{"compound": "bare Ru(0001)", "system": "reaction Ru(dmpd)2 → C14H21Ru* + H* (by C-H scission; Ru(dmpd)2 = bis(2,4-dimethylpentadienyl)ruthenium) at a full inhibitor layer of acetylacetone (enol) (bound by Hacac → C5H7O2* + ½ H2; 2.5 per nm²), 1.57 nm² cell", "method": "r2SCAN+rVV10", "remark": "an unconfirmed saddle; the inhibitors move aside, over an unknown barrier", "C–H distance between the reacting atoms in the transition state [angstrom]": 1.60, "H–Ru distance between the reacting atoms in the transition state [angstrom]": 2.10, "C–Ru distance between the reacting atoms in the transition state [angstrom]": 2.35}
{"compound": "clean W(110)", "system": "reaction Ru(EtCp)2 → C14H17Ru* + H* (by C-H scission; Ru(EtCp)2 = bis(ethylcyclopentadienyl)ruthenium) at a full inhibitor layer of butanal (bound by butanal → C4H7O* + ½ H2; 4.0 per nm²), 1.48 nm² surface unit cell", "method": "r2SCAN+rVV10", "C–H distance between the reacting atoms in the transition state [angstrom]": 1.57, "H–W distance between the reacting atoms in the transition state [angstrom]": 1.81, "C–W distance between the reacting atoms in the transition state [angstrom]": 2.41}